DFT results

Ba1 Bi2 O5 (Cmcm), (010) surface plane, top layer 3 O, then 2 Bi by r2SCAN -> Δz of surface O (positive away from the slab center) -0.29 Å
ordered Mg0.5Cd0.5Te (I-42d), point defect V_Mg by r2SCAN+rVV10 with HSE06 band edges (remark: further charges may be stable) -> number of unpaired electrons per defect of charge +2 0.00, number of unpaired electrons per defect of charge 0 0.00, number of unpaired electrons per defect of charge -1 1, number of unpaired electrons per defect of charge -2 0.00
quartz-type GaAsO4, point defect As_Ga by r2SCAN with HSE06 band edges (remark: further charges may be stable) -> (0/2+) thermodynamic transition level above the valence band edge 2.64 eV, (0/2+) thermodynamic transition level below the conduction band edge 2.76 eV
monoclinic LaTaO4, point defect Zr_La, growth conditions most conducive to defect formation by r2SCAN with HSE06 band edges (remark: further charges may be stable) -> defect formation energy of the +2 charge state for EF at the valence band edge -4.19 eV, defect formation energy of the +1 charge state for EF at the valence band edge -3.20 eV, defect formation energy of the 0 charge state for EF at the valence band edge 1.35 eV
Ba1 O4 Tl1 V1 (Pnma), (100) surface plane, top layer Tl, then 3 O (out of VO3), V (out of VO3) and Ba2O2, from the bulk band edges by HSE06 -> E_vac − E_CBM 2.2 eV
AlB2-type CrB2, (0001) surface plane, top layer Cr, then 2 B and, on the other side, top layer 2 B, then Cr by r2SCAN -> averaged surface energy E_surf 2.87 J/m², average of the principal surface stresses (mean of both faces, tension positive) 1.2 N/m
ordered Hg0.5Cd0.5Te (P-4m2), point defect V_Te by r2SCAN+rVV10 with HSE06 band edges (remark: further charges may be stable) -> (0/2+) thermodynamic transition level above the valence band edge 0.34 eV, (0/2+) thermodynamic transition level below the conduction band edge 0.38 eV
Ba1 Mg2 Sb2 (P-3m1) by r2SCAN+rVV10 -> formation energy from the elements -1.0 eV per atom
Ho1 Rh2 Si2 (I4/mmm), (001) surface plane, top layer a half layer of Ho, then Si by r2SCAN -> vacuum work function 2.9 eV
As1 Be1 Na1 (P63/mmc), (11-24) surface plane, top layer As1 Be1 Na1, then As1 Be1 Na1, from the bulk band edges by HSE06 -> E_vac − E_CBM 2.8 eV
fluorite CaF2, point defect H_i by HSE06 -> metastable (0/+) thermodynamic transition level above the valence band edge 6.39 eV, metastable (0/+) thermodynamic transition level below the conduction band edge 3.06 eV, metastable (-/0) thermodynamic transition level above the valence band edge 5.69 eV, metastable (-/0) thermodynamic transition level below the conduction band edge 3.76 eV
trigonal Y2O2S, point defect Cr_Y by r2SCAN with HSE06 band edges -> ZPL energy for electron capture by the 0 charge state 2.17 eV, relaxation energy E_rel (electron capture, initial charge 0) 1.07 eV, average phonon energy for electron capture in charge state 0 54 meV, lower-bound Huang-Rhys factor for capture of an electron by the defect with charge 0 20.0, classical electron capture barrier ΔEb (initial charge 0) 0.28 eV, PL peak position for radiative electron capture by the 0 charge state 1.10 eV
InSbS3 (Pnma), S vacancy, site 4c at 0.0 0.25 0.88 by r2SCAN+rVV10 with HSE06 band edges (remark: further charges may be stable) -> (0/2+) thermodynamic transition level above the valence band edge 1.63 eV, (0/2+) thermodynamic transition level below the conduction band edge 0.51 eV
Al1 Ga1 O4 Zn1 (Imma), point defect Si_Ga by r2SCAN with HSE06 band edges -> (0/+) thermodynamic transition level above the valence band edge 5.05 eV, (0/+) thermodynamic transition level below the conduction band edge 0.05 eV
PbFCl-type YSF, point defect Br_S by HSE06 -> (0/+) thermodynamic transition level above the valence band edge 2.26 eV, (0/+) thermodynamic transition level below the conduction band edge 0.02 eV
Ba1 Dy2 O5 Pd1 (P4/mbm), point defect K_Ba by r2SCAN with HSE06 band edges (remark: further charges may be stable) -> ZPL energy for electron capture by the 0 charge state 3.26 eV, relaxation energy E_rel (electron capture, initial charge 0) 0.67 eV, average phonon energy for electron capture in charge state 0 65 meV, lower-bound Huang-Rhys factor for capture of an electron by the defect with charge 0 10.4, classical electron capture barrier ΔEb (initial charge 0) 2.48 eV, PL peak position for radiative electron capture by the 0 charge state 2.59 eV
weberite-type La3TaO7 (Cmcm), (110) surface plane, top layer a half layer of O, then 2 O and O, from the bulk band edges by r2SCAN -> ionisation energy 6.5 eV
wittichenite (BiCu3S3), point defect H_i, growth conditions most conducive to defect formation by r2SCAN with HSE06 band edges -> defect formation energy of the +1 charge state for EF at the valence band edge 0.77 eV, defect formation energy of the 0 charge state for EF at the valence band edge 2.04 eV, defect formation energy of the -1 charge state for EF at the valence band edge 2.71 eV
BaZn3Sn4O12 (Im-3), Sb on Sn's site by r2SCAN with HSE06 band edges -> (0/+) thermodynamic transition level above the valence band edge 2.95 eV, (0/+) thermodynamic transition level below the conduction band edge 0.01 eV
monoclinic ZrO2 (P21/c), (Ga_Zr + Ta_Zr) complex by HSE06 (remark: some electrons of Ga_Zr–Ta_Zr(-3) may be the host's own) -> complex binding energy ((Ga_Zr-Ta_Zr)′′′ from Ga_Zr′ + Ta_Zr^{×} + 2 e⁻, isolated defects minus complex) 0.19 eV
Mg2GeO4 (Fd-3m), Al on Mg's site, in the growth that favours it most by r2SCAN with HSE06 band edges (remark: further charges may be stable) -> defect formation energy of the +1 charge state for EF at the valence band edge -3.17 eV
F4 O2 Tl2 U1 (C2/m) by r2SCAN+rVV10 -> U–O nearest-neighbor distance 1.82 Å, U–F nearest-neighbor distance 2.20 Å, Tl–F nearest-neighbor distance 2.70 Å
Cu2 Hf1 S1 Te2 (C2/m), point defect N_S by HSE06 -> (-/0) thermodynamic transition level above the valence band edge 0.02 eV, (-/0) thermodynamic transition level below the conduction band edge 0.38 eV
Bi2 Mg4 O9 (P-3c1), neutral point defect V_Bi, Bi-rich chemical potentials by r2SCAN -> formation energy 7.7 eV